gaseous HfC16H38N2O4, the monomer of Hf2(C7H17N2O)2(OiPr)6 (C7H17N2O has SMILES CN(C)CC([O-])CN(C)C) (from the crystal with space group C2/c, 4 formula units per primitive cell, hypothetical packing copied from the Zr analogue, an ordered model of a disordered crystal) was studied in rev-vdW-DF2, where its net dipole moment equals 2.94 D. Within rev-vdW-DF2, gaseous C4N4S4Si (SMILES S=C=N[Si](N=C=S)(N=C=S)N=C=S) (corresponding to the crystal of space group I41/a with a primitive cell of 8 formula units) is found to have a net dipole moment of 0.00 D, a lowest harmonic vibrational frequency of 9 cm-1 and a mean bond length ⟨d(Si–N)⟩ of 1.687 Å. gaseous Mo(EtCp)2(SiH3)2 was studied in ωB97X-D3(BJ), where its permanent electric dipole moment (μ) equals 5.63 D. gaseous IrC8ClH12, the monomer of Ir2(cod)2Cl2 (from the crystal with space group Pbca, 8 formula units per primitive cell) was studied in rev-vdW-DF2, where its net dipole moment equals 4.31 D. gaseous Sn(C2H5)(CH3)3 was studied in ωB97X-D3(BJ), where its permanent electric dipole moment (μ) equals 0.09 D. gaseous NbH(BH2NC(CH3)3)(N(CH3)2)3 was studied in ωB97X-D3(BJ) (remark: a species has a lower, rearranged form), where its permanent electric dipole moment (μ) equals 2.19 D. gaseous PtBrF5 was studied in ωB97X-D3(BJ), where its permanent electric dipole moment (μ) equals 6.27 D. Within ωB97M-V without VV10//ωB97X-D3(BJ), gaseous Mo(CO)4(py) (name: tetracarbonyl(pyridine)molybdenum) is found to have a magnitude of the dipole moment of 9.42 D. gaseous Tl(acac) (from the crystal with space group Iba2, 4 formula units per primitive cell) was studied in rev-vdW-DF2, where its net dipole moment equals 0.19 D, its lowest harmonic vibrational frequency equals 68 cm-1 and its mean bond length ⟨d(Tl–O)⟩ equals 2.378 Å. Within ωB97X-D3(BJ), gaseous Al(CH3O)2F is found to have a permanent electric dipole moment (μ) of 1.95 D. Within ωB97X-D3(BJ), gaseous TaH2I3 is found to have a permanent electric dipole moment (μ) of 0.77 D. Within ωB97M-V without VV10//ωB97X-D3(BJ), gaseous Sn(dmae)2 (name: bis(2-dimethylaminoethoxo)tin) is found to have a magnitude of the dipole moment of 0.01 D.